Calculated properties

rev-vdW-DF2 with HSE06 band edges gives Mo on Zn's site in wurtzite ZnO [P63mc] (with the pure elements as reservoirs) (remark: an unsure finite-size correction; not checked against measurements) a formation energy with Fermi level in mid gap of -0.23 eV and a most stable charge with Fermi level in mid gap of 3 e.

r2SCAN+rVV10 with HSE06 band edges predicts that In on Sn's site in α-SnO [P4/nmm] (with the pure elements as reservoirs) (remark: an unsure finite-size correction; not checked against measurements) has a formation energy with Fermi level in mid gap of 0.18 eV and a most stable charge with Fermi level in mid gap of -1 e.

r2SCAN with HSE06 band edges predicts that Cr substituting for Al in magnesium aluminum oxide spinel (with the pure elements as reservoirs) (remark: not checked against measurements) has a formation energy with Fermi level in mid gap of 2.16 eV and a most stable charge with Fermi level in mid gap of 0.00 e.

HSE06 hybrid DFT gives P on Sb's site in zinc-blende GaSb [F-43m] (with the pure elements as reservoirs) (remark: an unsure finite-size correction; not checked against measurements) a formation energy with Fermi level in mid gap of -0.22 eV, a most stable charge with Fermi level in mid gap of 0.00 e and a formation energy with Fermi level at valence band top (charge 0) of -0.22 eV.

r2SCAN with HSE06 band edges predicts that Nb substituting for Si in tetragonal ordered Ge0.25Si0.75 [P-4m2, #115] (an ordered alloy, on the 2g site with 2 Si + 2 Ge neighbours at a mean 2.38 Å, with the pure elements as reservoirs) (remark: not checked against measurements) has a formation energy with Fermi level in mid gap of 2.95 eV and a most stable charge with Fermi level in mid gap of 0.00 e.

r2SCAN with HSE06 band edges predicts that Ga substituting for Zr in zircon-type ZrSiO4 (with the pure elements as reservoirs) (remark: not checked against measurements) has a formation energy with Fermi level in mid gap of 7.09 eV and a most stable charge with Fermi level in mid gap of -1 e.

HSE06 hybrid DFT gives the O interstitial in wurtzite gallium(III) nitride (with the pure elements as reservoirs) (remark: a lower state may be missing; not checked against measurements) a formation energy with Fermi level in mid gap of 1.92 eV, a most stable charge with Fermi level in mid gap of 0.00 e, a formation energy with Fermi level at valence band top (charge +1) of 0.76 eV, a formation energy with Fermi level at valence band top (charge 0) of 1.92 eV and a formation energy with Fermi level at valence band top (charge -2) of 7.50 eV.

r2SCAN with HSE06 band edges predicts that the Al interstitial in α-tellurium(IV) oxide [P4_12_12, #92] (with the pure elements as reservoirs) (remark: a lower state may be missing; not checked against measurements) has a formation energy with Fermi level in mid gap of -2.81 eV and a most stable charge with Fermi level in mid gap of 3 e.